First-principles data

rock-salt RbH(110) surface, 12.6 Å thick layer by PBEsol => surface energy σ 0.27 J m⁻²